Simulation summary

Calculations on a neutral magnesium-on-zinc antisite defect in rhombohedral Mg2CoZn3 in No. 166 (24-atom cell) with WC yield a density of states within about 0.4 eV of the Fermi energy of 0.467 states/eV per atom.